DFT results

Within r2SCAN on r2SCAN+rVV10 geometries, a C atom (in C4H8O; bonded to 2 H and 2 C; one of 2 alike) of reacted butanal (turned into C4H9O2 (with OH from the slab, on Si)) on α-cristobalite SiO2 (101) with silanol number α_OH = 4.9 nm⁻² (single silanols) (surface concentration Γ = 0.61 nm⁻²) (remark: other products may be lower) is found to have a Bader charge of C (ground state) of 0.09 e, a Bader charge of C (with the core hole, counting its charge) of -1.09 e, an adsorbate's gain of Bader electrons with the core hole (which overstates the charge transfer) of 0.09 and a range of the initial-state C 1s shifts over the like atoms (highest less lowest) of 0.20 eV.